DFT results

AlWTaTi [No. 216] by HSE06 -> longitudinal sound velocity v_l (polycrystalline) 5.179 km/s, v_t (polycrystal) 2.657 km/s, Debye temperature (elastic) 349.5 K